La2Pt3Zn3 (space group Amm2, no. 38) | optB88-vdW | calculated E_gap: 0.00 eV